Calculated properties

orthorhombic vanadium pentoxide in #59 was studied in r²SCAN, where its ΔHf equals -2.5 eV/atom. Experimentally, V2O5 (Pmmn) has a formation enthalpy of -373 kcal/mol (298 K).
Within r²SCAN, tetragonal intermetallic Zr2Ir in #140 is found to have a root-mean-square Fermi speed ⟨v_F²⟩^(1/2) of 3.00 10⁵ m/s, an unscreened plasma frequency along a of 3.25 eV, a plasma frequency along the b axis of 3.25 eV and a plasma frequency along the c axis of 3.45 eV.
Within r²SCAN, the (100) surface of Hf6Ir7Al16 in Fm-3m is found to have a surface energy σ of 2.1 J/m2.
triclinic Bi8CuAl7(BO3)16 in #1 was studied in r²SCAN, where its ΔHf equals -2.4 eV/atom.
orthorhombic MnFe2Ge3 (manganese iron germanide) in #65 was studied in r²SCAN, where its ρ_calc equals 7.24 g/cc, its energy relative to the most stable decomposition products equals 52 meV/atom, its E_coh equals 4.07 eV/atom and its density of states at the Fermi level equals 0.43 per eV per atom.
tetragonal SrHfO3 in I4/mcm was studied in r²SCAN (remark: no self-trapped carrier was found), where its stabilization energy due to electron self-trapping equals 0.00 eV and its self-trapping energy EST of an electron polaron on a metal or metalloid atom equals 0.00 eV.
Within r²SCAN, the (10-14) face of rhombohedral ordered Hf0.5Zr0.5C in #166 is found to have a surface energy σ of 1.8 J/m2.
The (100) face of tetragonal Rb2Ba6Sb5HO in #140 was studied in r²SCAN, where its surface energy σ equals 0.4 J/m2.
cubic nickel oxide was studied in r²SCANh, where its total magnetic moment per atom equals 0.0 μ_B/atom.
Within r²SCAN+rVV10, tetragonal Sc5AsSe4 in #87 is found to have a modulus of rigidity of 50 GPa and an E of 126 GPa.
The (221) face of tetragonal MgNi4As2 (magnesium nickel arsenide) in #136 (slab: large) was studied in RPBE, where its energy of hydrogen adsorption with the revised Perdew–Burke–Ernzerhof (RPBE) functional equals -0.48 eV, its DFT-RPBE CH3 adsorption energy equals 0.87 eV and its E_ads(H) − E_ads(CH3) (RPBE) equals -1.35 eV.
Within r²SCAN, U2Co21B6 in Fm-3m is found to have a bulk modulus B of 235 GPa.